Computed values

amorphous Ga-Zn oxide (Ga:Zn = 5:1), O atom (bonded to 2 Ga and 1 Zn at 1.81 to 1.93 Å), defect-free, quenched sample 8
functional: r²SCAN with semicore states
remark: such values missed their lab check; a learned potential made the glass
quadrupole coupling C_Q of ¹⁷O: 5.68 MHz

a-In–Ga–Zn–O with cation ratio In:Ga:Zn = 4:1:1, O atom (neighbours Zn at 1.89 Å (which has 4 O), Zn at 1.96 Å (5 O), In at 1.98 Å (5 O); 2.5 Å from the defect) at an O vacancy with one H 3.7 Å away (charge -1; as H on metal; the missing O was bonded to 4 In; the metals nearest to the vacant site are Ga at 1.7 Å, In at 1.7 Å, In at 1.8 Å, In at 3.2 Å and Zn at 3.6 Å)
functional: r2SCAN
remark: such values missed their lab check; a learned potential made the glass; it may ionize in a larger cell; metals trap two of the electrons, and in HSE06 such forms are almost never as stable as charge +1
quadrupole coupling C_Q of ¹⁷O: -4.74 MHz
field-gradient asymmetry η: 0.85